DFT results

Calculations on a lone Bi adatom on an octahedrally coordinated (1T) ZrS₂ monolayer with HSE06+D3(BJ)//r2SCAN+rVV10 (remark: the same calculation in r2SCAN+rVV10 missed its lab check on metal adatoms) yield an adsorption energy from the free atom (negative if bound) of -0.961 eV.
With rev-vdW-DF2, we obtain for a single S adatom on bare wurtzite ZnO(10-10) (remark: not checked against measurements) an adsorption energy from the free atom (negative if bound) of -2.543 eV.
Calculations on a Si adatom on Hf(0001) with r2SCAN+rVV10 (remark: not checked against measurements; the slab's magnetism may be an artefact) yield an adsorption energy from the free atom (negative if bound) of -5.254 eV.
With r2SCAN+rVV10, we obtain for a single Mo adatom on Al(111) with Si in a quarter of its top layer (remark: this method missed its lab check on metal adatoms; the adatom is metastable, as it's lower once it enters or rearranges the surface; the added element's arrangement is assumed) an adsorption energy from the free atom (negative if bound) of -3.663 eV.
With RPBE, we obtain for an isolated Au adatom on Ag(111) under 3% biaxial tensile strain (remark: the same calculation in r2SCAN+rVV10 missed its lab check on metal adatoms) an adsorption energy from the free atom (negative if bound) of -2.226 eV.
Calculations on a single In adatom on bare NiSi(010), in the setting Pnma, whose b is the shortest axis with rev-vdW-DF2 (remark: the same calculation in r2SCAN+rVV10 missed its lab check on metal adatoms; probably depends on the cell's size; the thin slab distorts; the surface is metastable, as it has a lower form) yield an adsorption energy from the free atom (negative if bound) of -3.147 eV.
With rev-vdW-DF2, we obtain for Ge/c-TaN(100) (single adatom, clean distorted surface) (remark: not checked against measurements; a soft, vacancy-free slab, unlike the real crystal) an adsorption energy from the free atom (negative if bound) of -3.833 eV.
Calculations on a single N adatom on bare α-Al2O3(0001) with r2SCAN+rVV10 (remark: not checked against measurements) yield an adsorption energy from the free atom (negative if bound) of -0.989 eV.
Calculations on a lone H adatom on an octahedrally coordinated (1T) SnS₂ monolayer with r2SCAN+rVV10 (remark: not checked against measurements; may depend on the cell and k-mesh) yield an adsorption energy from the free atom (negative if bound) of -1.398 eV.
Calculations on a single Co adatom on Ru(0001) with Pb in a quarter of its top layer with r2SCAN+rVV10 (remark: this method missed its lab check on metal adatoms; the adatom is metastable, as it's lower once it enters or rearranges the surface; the slab's magnetism may be an artefact; the added element's arrangement is assumed) yield an adsorption energy from the free atom (negative if bound) of -3.550 eV.
Calculations on a S adatom on Ir(100) with RPBE (remark: not checked against measurements) yield an adsorption energy from the free atom (negative if bound) of -5.390 eV.
With RPBE, we obtain for a single O atom adsorbed on clean RuO₂(110) (remark: not checked against measurements; the slab's magnetism may be an artefact) an adsorption energy from the free atom (negative if bound) of -3.776 eV.